At the SevenNet-0 (machine-learned potential) level, Ga4PAsSb2 [Cm] (+0.8% biaxial strain in the (001) plane) shows a strain energy per atom of 0.709 meV per atom and a half-trace of the in-plane stress tensor (compression negative) of 0.541 GPa.